## VOCl (vanadium oxymonochloride) (space group Pmmn), -1.6% biaxial strain in the (001) plane
r²SCAN+D3(BJ) results
largest spin moment on one atom: 1.874 μB
energy relative to the unstrained cell: 5.643 meV/atom
mean in-plane stress, positive in tension: -3.267 GPa
lab value: unstrained VOCl (orthorhombic, Pmmn): ordered moment = 1.48 μB (for V, 4 K)

## Li3NbO8V3 (space group C2/m), -3% biaxial strain in the (001) plane
PBE+U results
net magnetic moment: 0.16 μB/atom